First-principles data

Compound & Space group & System & Theory & Remark & Strain perpendicular to the (0001) plane [%] \\
\hline
CoPdCu & P-3m1 & -0.75% biaxial strain in the (0001) plane & DFT (PBEsol) & doubtful & 0.586 \\
Mg$_{2}$CaAs$_{2}$ & P-3m1 & +0.8% biaxial strain in the (0001) plane & DFT (PBEsol) & - & -0.494 \\
CoMo & R-3m & +0.75% biaxial strain in the (0001) plane & DFT (PBE) & - & -0.394 \\
wurtzite lithium fluoride & - & -1% biaxial strain in the (0001) plane & DFT (PBEsol) & - & 1.256 \\
CuPt-ordered In2PAs & R3m & +1% biaxial strain in the (0001) plane & DFT (PBEsol) & - & -0.620 \\
InGaN2 & P3m1 & +1.5% biaxial strain in the (0001) plane & DFT (PBEsol) & - & -0.904 \\
Sc6InN7 & R-3m & -1% biaxial strain in the (0001) plane & DFT (PBEsol) & - & 0.488 \\
MoCrN$_{2}$ & P6$_{3}$/mmc & +1.2% biaxial strain in the (0001) plane & DFT (PBEsol) & - & -0.673 \\
AlGaO3 & R3c & +3.6% biaxial strain in the (0001) plane & DFT-LDA & - & -2.235 \\
PtSnV2Se8 & P3m1 & -2% biaxial strain in the (0001) plane & rev-vdW-DF2 & - & 2.192 \\
Co$_{8}$Nb$_{2}$TaTi & R3m & +1.5% biaxial strain in the (0001) plane & r2SCAN meta-GGA & - & -1.001 \\
Cr3C2N & P-62m & +1.6% biaxial strain in the (0001) plane & DFT (PBE) & doubtful & -0.633 \\
WC-type zirconium monotelluride & - & +0.75% biaxial strain in the (0001) plane & DFT (PBE) & - & -0.650 \\
Pb2SnNb3O9 & P-3m1 & -0.8% biaxial strain in the (0001) plane & r2SCAN meta-GGA & - & 1.392 \\
In$_{2}$SeS & P-6m2 & +2% biaxial strain in the (0001) plane & r2SCAN+D3(BJ) & - & -1.458 \\
V$_{2}$CSi & R-3m & +0.75% biaxial strain in the (0001) plane & DFT (PBEsol) & - & -0.579 \\